According to r²SCAN, CsMnTe2 (I-4m2) has a calculated bandgap energy of 0.00 eV.